When V2ZrCrN4 in Pmmm is calculated with TM, the density of states within about 0.4 eV of the Fermi level is 0.688 states/eV per atom, the spin polarisation near the Fermi level is 45.59 % and the largest spin moment on one atom is 2.510 μB.